Within r2SCAN, Ga₂AuTm in Cmcm is found to have a formation energy from the elements of -0.70 eV per atom.
NaYPO₄F in C2/m was studied in HSE06, where its formation energy from the elements equals -3.09 eV per atom.